| compound | symmetry | case | method | remark | result |
|---|---|---|---|---|---|
| CuCNS | P6<sub>3</sub>mc, No. 186 | palladium on the copper site, 1 out of 8 | DFT (PBEsol) | doubtful | M<sub>tot</sub> per cell 0.177 Bohr magnetons; highest spin magnetic moment among all atomic sites 0.054 Bohr magnetons |
| Ti<sub>4</sub>SnSiN<sub>2</sub> | P-6m2, No. 187 | - | DFT (PBEsol) | - | density of electronic states g(E) within roughly 0.4 eV on either side of the Fermi level 0.563 states/eV per atom |
| CrRh<sub>2</sub>(010) slab | Cmcm, No. 63 | 20.5 Å slab | DFT-LDA | - | surface energy σ 3.43 J m⁻² |
| MnGaGe(001) slab | I4/mmm, No. 139 | 11.5 Å slab | r2SCAN meta-GGA | - | density of electronic states g(E) within roughly 0.2 eV on either side of the Fermi level 0.404 states/eV per atom; highest spin magnetic moment among all atomic sites 3.593 Bohr magnetons |
| Ru2Co3 | - | (100) film, about 11 Å thick ({211} on the underlying cubic axes), with Cu for the outermost Ru | HSE06 hybrid DFT | - | calculated E<sub>g</sub> 0.00 eV |
| HfZrCN(11-20) slab | P3m1, No. 156 | 6.4 Å slab | AM05 | - | WF 2.67 eV |
| MgCu<sub>3</sub>Ga<sub>2</sub> | P6<sub>3</sub>/mmc, No. 194 | silver on the magnesium site, 1 out of 6 | r2SCAN meta-GGA | - | a 4.152 angstrom; unit-cell edge length c 11.33 angstrom; ⟨d<sub>NN</sub>⟩ (dopant site, 14-fold coordination) 2.850 angstrom; change in average atomic volume -0.329 % |
| TaNb2Ru5 | Pbam | (100) surface, 10.8 Å film | r2SCAN meta-GGA | - | WF 4.12 eV |